Task: estimate the ωB97M-V//ωB97X-D3(BJ) result for IrOBr⁻(g) → IrBr(g) + O⁻(g) (remark: not checked against measurements; unsure, as CCSD(T) disagrees; a ground state's spin is unsure).
Answer: ΔE<sub>diss</sub>(0 K) 6.07 eV